Relaxed structures from a DFT study of Pd on Ge's site at the 30° Shockley partial in Ge (Fd-3m)

They can include metastable forms and reference structures, such as a clean host or a free molecule. Learned potentials proposed many of the starting structures, and made any amorphous part.

The defect in the dipole's cell (Ge575Pd), relaxed in r2SCAN:
576
Lattice="21.4749 -19.7064 0.976 20.3655 19.7064 -0.8394 0 0 16.0607" pbc="T T T"
Ge 12.514 9.427 -0.332
Ge 28.785 10.229 -0.277
Ge 17.226 6.147 -0.155
Ge 26.513 6.948 -0.169
Ge 26.482 9.399 -0.188
Ge 14.852 10.243 -0.21
Ge 14.877 12.716 -0.188
Ge 17.279 3.688 -0.083
Ge 24.203 6.134 -0.118
Ge 19.549 6.959 -0.123
Ge 19.527 9.417 -0.142
Ge 21.848 10.231 -0.138
Ge 21.854 12.69 -0.112
Ge 17.219 13.52 -0.122
Ge 24.17 13.508 -0.141
Ge 24.205 15.966 -0.076
Ge 21.971 2.86 -0.021
Ge 24.288 3.682 -0.031
Ge 17.277 15.982 -0.046
Ge 19.619 16.808 -0.024
Ge 19.747 -0.414 0.095
Ge 15.198 0.404 0.077
Ge 22.047 0.405 0.078
Ge 19.891 -2.868 0.195
Ge 12.933 -0.432 0.153
Ge 12.969 -2.903 0.284
Ge 26.895 -2.855 0.279
Ge 29.329 -6.942 0.431
Ge 10.749 -6.307 0.451
Ge 31.66 -6.075 0.537
Ge 10.74 -3.9 0.454
Ge 31.661 -3.573 0.479
Ge 8.417 -7.04 0.585
Ge 6.142 -2.902 0.7
Ge 34.021 -2.78 0.876
Ge 6.202 -0.415 0.875
Ge 3.946 0.425 0.973
Ge 41.29 -0.425 1.107
Ge 39.005 0.421 1.167
Ge 4.233 2.884 1.197
Ge 34.208 -0.302 1.341
Ge 6.602 3.686 1.279
Ge 34.707 3.78 1.384
Ge 6.65 6.154 1.367
Ge 34.63 6.217 1.504
Ge 32.401 3.209 1.606
Ge 8.998 6.942 1.581
Ge 11.347 10.276 1.645
Ge 29.998 6.962 1.67
Ge 29.964 9.416 1.7
Ge 9.599 -0.658 1.792
Ge 11.434 2.809 1.754
Ge 13.754 3.671 1.837
Ge 13.713 6.138 1.751
Ge 27.696 6.136 1.827
Ge 16.041 6.962 1.835
Ge 16.029 9.428 1.811
Ge 25.319 10.219 1.825
Ge 25.316 12.669 1.846
Ge 18.461 2.862 1.948
Ge 20.718 6.136 1.894
Ge 23.033 6.95 1.885
Ge 23.006 9.405 1.865
Ge 18.359 10.239 1.86
Ge 18.374 12.701 1.889
Ge 20.701 13.517 1.904
Ge 25.559 0.408 2.04
Ge 25.493 2.866 1.985
Ge 20.775 3.68 1.959
Ge 27.835 3.689 1.985
Ge 20.751 15.976 1.977
Ge 23.075 16.804 1.955
Ge 16.285 -0.42 2.138
Ge 23.255 -0.413 2.075
Ge 30.092 -0.326 2.061
Ge 11.747 0.38 2.133
Ge 18.585 0.408 2.099
Ge 18.76 -16.812 2.177
Ge 21.086 -15.985 2.162
Ge 21.144 -13.525 2.236
Ge 21.071 -3.685 2.213
Ge 16.421 -2.877 2.225
Ge 23.385 -2.869 2.222
Ge 16.559 -12.669 2.277
Ge 23.471 -12.707 2.257
Ge 16.539 -10.225 2.316
Ge 23.486 -10.243 2.292
Ge 18.849 -9.411 2.283
Ge 25.816 -9.427 2.344
Ge 18.818 -6.958 2.275
Ge 25.805 -6.96 2.327
Ge 14.175 -6.168 2.339
Ge 21.131 -6.142 2.268
Ge 14.129 -3.713 2.288
Ge 28.098 -3.657 2.332
Ge 11.902 -9.464 2.439
Ge 28.135 -6.129 2.411
Ge 9.582 -3.016 2.429
Ge 30.418 -2.77 2.417
Ge 32.192 0.837 2.383
Ge 30.494 -10.276 2.514
Ge 11.884 -7.025 2.469
Ge 32.839 -6.942 2.576
Ge 7.259 -6.229 2.608
Ge 7.279 -3.788 2.652
Ge 35.182 -6.142 2.779
Ge 7.577 0.371 2.799
Ge 35.224 -3.666 2.86
Ge 37.6 -2.888 2.943
Ge 2.83 -0.429 2.974
Ge 0.545 0.416 3.033
Ge 37.871 -0.429 3.162
Ge 35.612 0.421 3.263
Ge 7.801 2.82 3.268
Ge 35.677 2.901 3.425
Pd 31.059 3.655 3.525
Ge 33.439 6.985 3.524
Ge 10.177 6.081 3.625
Ge 31.178 6.054 3.606
Ge 10.172 3.583 3.687
Ge 12.512 6.941 3.73
Ge 12.514 9.428 3.683
Ge 28.797 10.215 3.724
Ge 26.518 6.953 3.834
Ge 26.484 9.404 3.819
Ge 14.849 10.251 3.803
Ge 14.867 12.727 3.826
Ge 14.95 2.853 3.889
Ge 17.272 3.68 3.932
Ge 17.219 6.141 3.86
Ge 24.207 6.134 3.891
Ge 19.543 6.955 3.89
Ge 19.526 9.415 3.87
Ge 21.848 10.232 3.874
Ge 21.86 12.692 3.899
Ge 17.211 13.524 3.898
Ge 24.18 13.509 3.869
Ge 24.225 15.969 3.932
Ge 21.955 2.858 3.974
Ge 24.262 3.678 3.958
Ge 17.261 15.986 3.978
Ge 19.601 16.809 3.998
Ge 19.791 -0.416 4.097
Ge 26.602 -0.444 4.106
Ge 15.073 0.4 4.125
Ge 22.091 0.403 4.08
Ge 28.857 0.391 4.055
Ge 28.885 2.855 4.115
Ge 22.219 -16.818 4.162
Ge 17.624 -15.974 4.213
Ge 24.56 -15.989 4.189
Ge 17.592 -3.699 4.232
Ge 19.895 -2.872 4.209
Ge 12.765 -0.459 4.231
Ge 17.676 -13.518 4.276
Ge 24.622 -13.527 4.269
Ge 19.991 -12.701 4.253
Ge 26.962 -12.715 4.339
Ge 19.995 -10.244 4.289
Ge 15.368 -9.434 4.335
Ge 22.314 -9.43 4.296
Ge 15.343 -6.981 4.333
Ge 22.29 -6.972 4.285
Ge 17.65 -6.154 4.284
Ge 24.611 -6.163 4.318
Ge 24.551 -3.708 4.254
Ge 12.971 -2.907 4.305
Ge 26.865 -2.883 4.302
Ge 13.065 -10.282 4.408
Ge 26.987 -10.244 4.367
Ge 29.333 -6.944 4.445
Ge 29.326 -9.429 4.491
Ge 10.702 -6.183 4.476
Ge 31.67 -6.087 4.544
Ge 10.684 -3.718 4.486
Ge 31.683 -3.591 4.483
Ge 8.412 -7.039 4.596
Ge 6.186 -2.933 4.704
Ge 6.4 -0.464 4.821
Ge 34.063 -2.834 4.874
Ge 4.099 0.404 4.936
Ge 32.264 0.68 4.957
Ge 34.419 -0.391 5.249
Ge 41.219 -0.424 5.163
Ge 38.931 0.42 5.231
Ge 4.256 2.874 5.2
Ge 6.618 3.677 5.274
Ge 34.464 3.795 5.405
Ge 6.66 6.148 5.371
Ge 34.59 6.221 5.522
Ge 32.125 3.029 5.595
Ge 9.005 6.94 5.591
Ge 30 6.902 5.648
Ge 29.961 9.371 5.694
Ge 11.346 10.275 5.661
Ge 11.406 2.791 5.784
Ge 13.702 6.126 5.771
Ge 27.672 6.139 5.84
Ge 16.033 6.955 5.849
Ge 16.026 9.423 5.822
Ge 25.317 10.216 5.836
Ge 13.738 3.653 5.857
Ge 20.717 6.136 5.905
Ge 23.031 6.95 5.893
Ge 23.004 9.404 5.877
Ge 18.359 10.233 5.873
Ge 18.378 12.695 5.898
Ge 25.309 12.665 5.864
Ge 20.706 13.515 5.914
Ge 30.241 -0.382 5.952
Ge 25.348 2.848 6.007
Ge 18.463 2.863 5.959
Ge 20.775 3.68 5.97
Ge 27.614 3.692 5.981
Ge 20.759 15.975 5.982
Ge 23.086 16.805 5.96
Ge 16.322 -0.424 6.103
Ge 23.207 -0.43 6.129
Ge 18.611 0.407 6.082
Ge 25.492 0.396 6.111
Ge 18.747 -16.813 6.199
Ge 21.075 -15.983 6.183
Ge 21.059 -3.698 6.232
Ge 16.424 -2.882 6.232
Ge 23.368 -2.882 6.241
Ge 21.135 -13.525 6.256
Ge 16.533 -12.684 6.298
Ge 23.462 -12.704 6.276
Ge 16.525 -10.237 6.335
Ge 23.482 -10.242 6.309
Ge 18.836 -9.421 6.301
Ge 18.808 -6.968 6.296
Ge 25.804 -6.963 6.342
Ge 14.176 -6.179 6.346
Ge 21.12 -6.153 6.287
Ge 14.132 -3.722 6.308
Ge 28.099 -3.666 6.346
Ge 11.575 0.354 6.255
Ge 11.896 -9.489 6.423
Ge 25.813 -9.428 6.362
Ge 11.884 -7.046 6.431
Ge 28.136 -6.137 6.424
Ge 30.436 -2.811 6.418
Ge 30.495 -10.279 6.528
Ge 32.835 -6.943 6.596
Ge 7.251 -6.235 6.625
Ge 9.549 -3.005 6.576
Ge 7.256 -3.797 6.699
Ge 35.179 -6.148 6.806
Ge 35.219 -3.675 6.898
Ge 2.896 -0.426 6.929
Ge 7.393 0.409 6.922
Ge 37.58 -2.879 6.971
Ge 0.609 0.416 6.998
Ge 37.731 -0.408 7.226
Ge 9.529 -0.652 7.253
Ge 35.424 0.457 7.345
Ge 7.769 2.843 7.301
Ge 35.583 2.926 7.41
Ge 10.169 6.085 7.645
Ge 33.424 7.004 7.559
Ge 10.157 3.59 7.708
Ge 31.114 3.706 7.727
Ge 31.126 6.16 7.685
Ge 12.508 6.941 7.746
Ge 12.515 9.426 7.697
Ge 28.787 10.209 7.715
Ge 26.5 6.956 7.847
Ge 26.476 9.403 7.834
Ge 14.854 10.241 7.817
Ge 14.879 12.712 7.839
Ge 14.965 2.853 7.902
Ge 28.834 2.891 7.947
Ge 17.279 3.688 7.946
Ge 17.224 6.148 7.874
Ge 24.19 6.135 7.905
Ge 19.547 6.959 7.905
Ge 19.526 9.417 7.886
Ge 21.848 10.232 7.889
Ge 21.853 12.69 7.916
Ge 17.22 13.52 7.906
Ge 24.17 13.508 7.885
Ge 29.057 0.443 7.977
Ge 21.917 2.856 8.008
Ge 24.209 3.682 7.999
Ge 17.278 15.981 7.981
Ge 24.205 15.965 7.951
Ge 19.619 16.809 8.005
Ge 19.737 -0.421 8.128
Ge 26.752 -0.416 8.085
Ge 15.198 0.403 8.107
Ge 22.033 0.4 8.113
Ge 22.233 -16.818 8.165
Ge 17.569 -15.979 8.205
Ge 24.573 -15.992 8.191
Ge 19.884 -2.875 8.227
Ge 12.934 -0.434 8.183
Ge 17.658 -13.524 8.293
Ge 24.629 -13.53 8.276
Ge 19.98 -12.706 8.271
Ge 26.969 -12.725 8.349
Ge 19.992 -10.247 8.304
Ge 22.313 -9.428 8.313
Ge 22.296 -6.969 8.301
Ge 17.637 -6.153 8.302
Ge 24.618 -6.153 8.332
Ge 17.582 -3.697 8.251
Ge 24.562 -3.694 8.268
Ge 12.969 -2.907 8.313
Ge 26.884 -2.868 8.312
Ge 13.048 -10.255 8.434
Ge 26.988 -10.253 8.38
Ge 15.358 -9.433 8.355
Ge 15.332 -6.982 8.353
Ge 29.325 -9.435 8.506
Ge 29.327 -6.95 8.463
Ge 10.749 -6.314 8.478
Ge 10.74 -3.905 8.481
Ge 31.666 -3.597 8.51
Ge 8.419 -7.056 8.593
Ge 31.662 -6.092 8.566
Ge 6.142 -2.902 8.726
Ge 34.037 -2.832 8.909
Ge 6.203 -0.415 8.903
Ge 3.947 0.424 9.001
Ge 41.29 -0.424 9.132
Ge 39.004 0.419 9.189
Ge 4.238 2.883 9.222
Ge 6.606 3.684 9.307
Ge 34.256 -0.384 9.371
Ge 6.652 6.152 9.396
Ge 34.552 3.77 9.493
Ge 34.581 6.208 9.547
Ge 8.999 6.94 9.611
Ge 32.256 2.987 9.747
Ge 29.953 7.014 9.689
Ge 29.942 9.448 9.716
Ge 11.348 10.271 9.676
Ge 9.599 -0.66 9.819
Ge 11.437 2.808 9.785
Ge 13.713 6.139 9.783
Ge 27.664 6.154 9.849
Ge 16.029 9.429 9.843
Ge 13.757 3.671 9.869
Ge 20.714 6.137 9.925
Ge 16.042 6.963 9.866
Ge 23.029 6.954 9.913
Ge 23.005 9.407 9.894
Ge 18.36 10.238 9.891
Ge 25.318 10.222 9.852
Ge 18.374 12.7 9.918
Ge 25.315 12.671 9.873
Ge 20.703 13.516 9.934
Ge 18.45 2.863 9.986
Ge 25.403 2.864 9.995
Ge 20.758 3.682 10.001
Ge 27.692 3.701 9.955
Ge 20.752 15.975 10.005
Ge 23.077 16.802 9.984
Ge 23.247 -0.42 10.108
Ge 30.08 -0.397 10.068
Ge 18.581 0.408 10.133
Ge 25.545 0.408 10.073
Ge 18.739 -16.814 10.185
Ge 21.072 -15.986 10.177
Ge 21.065 -3.692 10.244
Ge 16.283 -0.421 10.17
Ge 11.747 0.379 10.162
Ge 21.139 -13.528 10.265
Ge 16.524 -12.688 10.319
Ge 23.467 -12.711 10.287
Ge 23.481 -10.249 10.322
Ge 18.836 -9.421 10.315
Ge 18.812 -6.966 10.306
Ge 21.124 -6.148 10.299
Ge 14.127 -3.714 10.319
Ge 16.419 -2.877 10.256
Ge 23.377 -2.874 10.253
Ge 16.525 -10.238 10.351
Ge 25.81 -9.435 10.374
Ge 25.797 -6.971 10.357
Ge 14.172 -6.168 10.37
Ge 28.125 -6.148 10.442
Ge 28.081 -3.683 10.362
Ge 30.401 -2.822 10.442
Ge 32.235 0.633 10.388
Ge 30.494 -10.28 10.544
Ge 11.895 -9.463 10.472
Ge 11.882 -7.025 10.501
Ge 9.583 -3.018 10.456
Ge 32.842 -6.949 10.609
Ge 7.261 -6.236 10.624
Ge 7.28 -3.793 10.673
Ge 35.191 -6.161 10.814
Ge 7.577 0.369 10.829
Ge 35.238 -3.694 10.897
Ge 37.608 -2.895 10.974
Ge 2.831 -0.431 11.002
Ge 0.546 0.414 11.059
Ge 37.893 -0.436 11.193
Ge 35.636 0.401 11.289
Ge 7.801 2.819 11.299
Ge 35.705 2.887 11.437
Ge 33.432 7.014 11.577
Ge 10.172 3.582 11.717
Ge 31.097 3.889 11.703
Ge 10.177 6.08 11.656
Ge 31.095 6.294 11.7
Ge 12.515 9.427 11.716
Ge 12.512 6.941 11.762
Ge 14.851 10.248 11.839
Ge 28.787 10.242 11.754
Ge 14.95 2.855 11.925
Ge 28.873 2.893 11.944
Ge 17.22 6.143 11.893
Ge 24.2 6.139 11.921
Ge 19.545 6.957 11.924
Ge 26.506 6.966 11.866
Ge 19.527 9.416 11.902
Ge 26.479 9.416 11.851
Ge 21.85 10.232 11.907
Ge 14.87 12.722 11.866
Ge 21.862 12.691 11.93
Ge 17.213 13.52 11.93
Ge 24.182 13.508 11.901
Ge 21.95 2.862 12.015
Ge 17.272 3.682 11.972
Ge 24.252 3.684 12
Ge 17.267 15.981 12.01
Ge 24.227 15.967 11.962
Ge 19.607 16.806 12.029
Ge 19.793 -0.413 12.129
Ge 26.64 -0.413 12.13
Ge 22.091 0.407 12.113
Ge 28.906 0.422 12.054
Ge 22.223 -16.82 12.173
Ge 17.64 -15.977 12.228
Ge 24.563 -15.99 12.209
Ge 19.896 -2.869 12.24
Ge 15.072 0.402 12.157
Ge 17.676 -13.521 12.303
Ge 24.624 -13.528 12.296
Ge 19.991 -12.701 12.282
Ge 19.996 -10.243 12.318
Ge 22.316 -9.426 12.326
Ge 22.293 -6.967 12.316
Ge 24.615 -6.154 12.348
Ge 17.651 -6.149 12.315
Ge 17.594 -3.695 12.264
Ge 24.56 -3.695 12.284
Ge 12.97 -2.904 12.336
Ge 26.874 -2.862 12.328
Ge 12.764 -0.456 12.262
Ge 26.963 -12.716 12.368
Ge 13.069 -10.263 12.447
Ge 26.988 -10.245 12.396
Ge 15.369 -9.422 12.369
Ge 15.346 -6.972 12.365
Ge 29.327 -9.431 12.522
Ge 29.334 -6.947 12.476
Ge 10.7 -6.176 12.507
Ge 10.683 -3.713 12.517
Ge 31.685 -3.596 12.514
Ge 8.406 -7.021 12.624
Ge 31.672 -6.09 12.575
Ge 6.189 -2.94 12.732
Ge 6.4 -0.469 12.85
Ge 34.076 -2.849 12.901
Ge 4.098 0.401 12.967
Ge 32.313 0.637 12.951
Ge 41.229 -0.429 13.194
Ge 4.252 2.872 13.227
Ge 34.453 -0.417 13.276
Ge 38.944 0.415 13.263
Ge 6.614 3.676 13.303
Ge 6.659 6.148 13.401
Ge 34.602 3.785 13.46
Ge 32.311 2.996 13.582
Ge 34.602 6.22 13.554
Ge 9.004 6.94 13.622
Ge 29.955 7.032 13.74
Ge 11.345 10.278 13.693
Ge 11.402 2.791 13.816
Ge 13.702 6.126 13.803
Ge 29.945 9.461 13.753
Ge 13.735 3.654 13.89
Ge 20.722 6.138 13.94
Ge 27.67 6.159 13.869
Ge 16.034 6.955 13.883
Ge 23.036 6.95 13.93
Ge 16.027 9.422 13.857
Ge 23.006 9.405 13.912
Ge 18.359 10.233 13.906
Ge 25.319 10.216 13.875
Ge 18.379 12.695 13.932
Ge 25.311 12.666 13.899
Ge 20.708 13.514 13.947
Ge 30.271 -0.357 13.978
Ge 18.472 2.865 13.999
Ge 25.429 2.871 14.015
Ge 20.788 3.682 14.014
Ge 27.724 3.708 13.958
Ge 20.761 15.973 14.015
Ge 23.088 16.804 13.991
Ge 16.324 -0.419 14.134
Ge 18.614 0.41 14.113
Ge 25.518 0.415 14.135
Ge 18.789 -16.819 14.204
Ge 21.103 -15.984 14.198
Ge 23.228 -0.416 14.154
Ge 21.144 -13.524 14.28
Ge 16.541 -12.679 14.325
Ge 23.468 -12.701 14.303
Ge 23.486 -10.239 14.338
Ge 18.843 -9.415 14.331
Ge 18.814 -6.961 14.325
Ge 21.126 -6.144 14.317
Ge 14.135 -3.713 14.339
Ge 21.068 -3.688 14.262
Ge 16.427 -2.875 14.262
Ge 23.378 -2.87 14.271
Ge 11.573 0.355 14.287
Ge 16.533 -10.23 14.364
Ge 25.816 -9.424 14.391
Ge 25.808 -6.957 14.371
Ge 14.18 -6.166 14.377
Ge 28.104 -3.657 14.37
Ge 30.437 -2.794 14.439
Ge 11.901 -9.463 14.461
Ge 11.889 -7.028 14.464
Ge 28.14 -6.129 14.451
Ge 30.495 -10.278 14.559
Ge 32.834 -6.938 14.631
Ge 9.548 -3.003 14.608
Ge 7.251 -6.235 14.664
Ge 7.255 -3.796 14.734
Ge 35.178 -6.143 14.845
Ge 35.216 -3.667 14.939
Ge 37.585 -2.883 15.001
Ge 2.897 -0.427 14.962
Ge 0.61 0.415 15.033
Ge 7.39 0.408 14.953
Ge 9.528 -0.651 15.286
Ge 37.748 -0.416 15.262
Ge 7.762 2.843 15.332
Ge 35.448 0.454 15.376
Ge 35.738 2.911 15.407
Ge 33.444 7.01 15.588
Ge 10.151 3.59 15.739
Ge 31.19 3.72 15.652
Ge 10.167 6.085 15.676
Ge 31.143 6.175 15.684
Ge 12.505 6.941 15.777
Ge 14.965 2.854 15.933
Ge 29.081 0.46 16.006
Ge 28.911 2.907 15.962
Ge 26.774 -0.403 16.11
Ge 22.235 -16.819 16.198
Ge 17.673 -15.977 16.225
Ge 24.573 -15.992 16.223
Ge 17.684 -13.518 16.314
Ge 24.63 -13.529 16.306
Ge 19.997 -12.697 16.297
Ge 20.003 -10.239 16.333
Ge 22.322 -9.42 16.342
Ge 22.303 -6.961 16.33
Ge 17.643 -6.146 16.331
Ge 17.588 -3.69 16.28
Ge 24.573 -3.683 16.297
Ge 26.969 -12.723 16.379
Ge 26.99 -10.249 16.41
Ge 15.367 -9.424 16.383
Ge 15.337 -6.975 16.381
Ge 24.626 -6.144 16.362
Ge 13.059 -10.249 16.462
Ge 29.326 -9.429 16.536
